Computed values

CrCo3Mg2S8 (space group R-3m, rhombohedral) was studied in r²SCAN, where its quadrupole coupling size (Co) equals 14.5 MHz, its highest NQR line (Co) equals 2.86 MHz, its field gradient Vzz (Cr) equals -1.86 ×10²¹ V/m², its field gradient's asymmetry (Cr) equals 0.00, its quadrupole coupling size (Cr) equals 6.75 MHz and its highest NQR line (Cr) equals 3.37 MHz.
Sn2Ge4Te7 (space group R-3m, rhombohedral) was studied in r2SCAN+rVV10, where its plasma frequency equals 2.30 eV, its rms Fermi velocity equals 3.78 ×10⁵ m/s, its resistivity times mean free path equals 37.7 ×10⁻¹⁶ Ω m², its lowest plasma frequency equals 1.54 eV, its highest plasma frequency equals 2.60 eV and its resistivity times mean free path along best axis equals 29.8 ×10⁻¹⁶ Ω m².
Within r²SCAN, alpha2-AlTi3 is found to have a mean Bader basin volume (Ti) of 14.7 Å³ and a mean Bader basin volume (Al) of 22.0 Å³.
Within r2SCAN shifted to the HSE06 gap, Bi3AsO7 (space group P-1, triclinic) is found to have a refractive index at long wavelengths of 2.29, an electronic permittivity of 5.25, a refractive index at 589 nm of 2.38, a birefringence at long wavelengths of 0.092, a birefringence at 589 nm of 0.105 and a Abbe number of 20.
Within r²SCAN, Sn5Ca3 (space group Cmcm, orthorhombic) is found to have a mean Bader basin volume (Ca) of 15.5 Å³ and a mean Bader basin volume (Sn) of 36.0 Å³.
Al3Ho (space group R-3m, rhombohedral) was studied in r²SCAN (remark: metallic, and in good metals electrons carry most of the heat), where its bulk over shear modulus equals 1.35, its longitudinal sound speed equals 5.44 km/s, its transverse sound speed equals 3.32 km/s, its mean sound speed equals 3.67 km/s, its Debye temperature equals 409 K and its minimum lattice thermal conductivity equals 0.94 W/(m K).
AuTlCl2 (space group R-3m, rhombohedral) was studied in r2SCAN+rVV10, where its mean electron effective mass equals 0.64 m_e.
GaZnCa (space group P-6m2, hexagonal) was studied in r²SCAN, where its quadrupole coupling size (Zn) equals 28.2 MHz, its highest NQR line (Zn) equals 8.45 MHz, its field gradient Vzz (Ga) equals 11.2 ×10²¹ V/m², its field gradient's asymmetry (Ga) equals 0.00, its quadrupole coupling size (Ga) equals 46.3 MHz and its highest NQR line (Ga) equals 23.1 MHz.